r2SCAN predicts that a single N-for-O substitution in an amorphous InGaZnO$_{4}$ model obtained by cooling at 3 K ps⁻¹ (original O-site coordination: 1 Zn + 3 In at 1.98, 2.15, 2.17 and 2.19 Å, respectively) (remark: a learned potential made the glass; not checked against measurements, and a related check on crystals missed; one site in one model) has an incorporation energy of ½N$_{2}$ into the O vacancy (initial charge 0, final charge -1, Fermi energy at the CBM, negative if exothermic) of 0.36 eV and an incorporation energy of ½N$_{2}$ into the O vacancy (initial charge +2, final charge -1, Fermi energy at the CBM, negative if exothermic) of 1.44 eV.
r2SCAN on r2SCAN+rVV10 geometries predicts that a surface O atom (bonded to H and Si, and to Hf of the adsorbate; level with the adsorbate-free surface's top heavy atom) beside the adsorbed product of the step O-HfCl3* + H2O → O-HfCl2(OH)* + HCl (earlier: HfCl4 binds at O-H and loses Cl as HCl) on (101)-oriented α-cristobalite SiO$_{2}$ with a single-silanol surface concentration of 4.9 × 10¹⁴ cm⁻² (adsorbate coverage of 0.61 per nm²) (remark: the product may have lower forms) has an initial-state Bader charge of O (no core hole) of -1.44 e and an atoms-in-molecules (AIM) charge on O with the core vacancy present and its charge counted of -0.85 e.
r2SCAN+rVV10 predicts that an antipolar o-HfO$_{2}$ (100) film (Pbca, freestanding, 6 cation layers thick) (Miller indices based on a 10.0 × 5.2 × 5.0 Å unit cell, replacement of 3 O with 2 N, 1 such per 26 Å² cell on each surface) (remark: the same calculation in HSE06 missed its lab check; the k-mesh can miss a band edge) has an IE from the bulk valence band edge (two-face mean) of 7.68 eV.
harmonic transition-state theory on rev-vdW-DF2 gives the reaction Ru(C2H5)Cp(CO)* → RuCp(CO)* + C2H5* on Ru(10-15) (remark: this method missed its lab check on barriers; the barrier may be far too high, as the path may not begin at the reactant's lowest pose) a log10 k$_{fwd}$ (s⁻¹) at 200 °C of 6.7, a log10 k$_{fwd}$ (s⁻¹) at 300 °C of 7.9, a log10 k$_{fwd}$ (s⁻¹) at 400 °C of 8.8 and a log10 of the reverse rate constant in s⁻¹ at 300 °C, per site at unit coverages of 2.2.
harmonic transition-state theory on rev-vdW-DF2 gives the reaction Mo(C6H6)* → Mo(cyclo[CCHCHCHCHCH])* + H* on Mo(321) (remark: this method missed its lab check on barriers; the barrier may be far too high, as the path may not begin at the reactant's lowest pose) a log10 k$_{fwd}$ (s⁻¹) at 200 °C of 4.1, a log10 k$_{fwd}$ (s⁻¹) at 300 °C of 5.8, a log10 k$_{fwd}$ (s⁻¹) at 400 °C of 7.0 and a log10 of the reverse rate constant in s⁻¹ at 300 °C, per site at unit coverages of 1.6.
r2SCAN+rVV10 predicts that Pb_Sn point defect in suspended monolayer 1T-SnS$_{2}$ (remark: the carrier is lower when delocalised; one charge is never the lowest in HSE06 (negative U); such values missed their lab check) has a (2+/1+) charge transition level above the VBM of 0.03 eV, a (2+/1+) charge transition level below the CBM of 1.92 eV, a vacuum-aligned ε(+2/+1) of -7.08 eV, a (1+/0) charge transition level above the VBM of -0.68 eV, a (1+/0) charge transition level below the CBM of 2.64 eV and a vacuum-aligned ε(+1/0) of -7.80 eV.
r2SCAN + Landauer transport predicts that the C-decorated Σ3(111)/[1$\bar{1}$0] coherent twin GB in fcc-Cu (interstitial impurity, 6.02 impurity atoms per nm²) (remark: this method missed its lab check on pure metals' clean boundaries; the solute hardly binds there; the solute's site lies off the boundary plane) has a solute-induced increase in specific grain boundary resistance of 0.49 fΩ m², an area-specific resistance of 0.517 fΩ m², an average reflection probability R of 36.5 % and a Landauer conductance per unit cross-sectional area of 0.7068 ×10¹⁵ S/m².
RPBE ΔSCF on r2SCAN+rVV10 geometries predicts that an N atom (in C6H18HfN3; bonded to 2 C and Hf, and to Ir of the surface; one of 2 alike) of the adsorbed product of the step Hf(NMe2)4 → Hf(NMe2)3* + NMe2* on bare Ir(111) slab (adsorbate coverage of 0.98 per nm²) (remark: not checked against measurements; the product may have lower forms) has a N 1s XPS chemical shift vs. N bonded to 2 C and Hf in tetrakis(dimethylamido)hafnium vapor with the work function of the adsorbate-free surface added of 1.08 eV.
ωB97M-V//ωB97X-D3(BJ) predicts that the loss of Br⁻ from ZrOBr$_{2}$ on gas-phase electron attachment to leave neutral ZrOBr (remark: not checked against measurements) has a thermodynamic threshold energy at 0 K of 1.16 eV.
LAK on r2SCAN geometries predicts that a Zn atom (bonded to 4 O; 3.22 Å from the defect) at an O vacancy (charge 0; the missing O was bonded to 3 In; nearest metals In at 2.0 Å, In at 2.1 Å, In at 2.3 Å, In at 2.9 Å and Zn at 3.2 Å) in amorphous 10:1:1 indium-gallium-zinc oxide (remark: such values missed their lab check; a learned potential made the glass; it may ionize in a larger cell; the sign means little, as η is near 1) has a ⁶⁷Zn quadrupole coupling C_Q (eQV_zz/h) of 16.7 MHz.
r2SCAN+rVV10 gives the etch step (*Si)3SiF + HF(g) + H2O(g) → (*Si)2SiF2 + *SiH + H2O(g) (HF breaking the Si-Si back bond, with H2O as the proton's relay) on Si(111), with one H on each top Si atom (1.15 nm² cell) a zero-point correction to the joint adsorption energy of both molecules before they react of 0.17 eV.
DD-RSH-CAM gives the Na interstitial in cubic diamond (C) (remark: the carriers may be the host's own; a lower state may be missing; this method missed its lab check on levels) a free-to-bound emission linewidth at 300 K (hole capture in charge state 0) of 0.72 eV.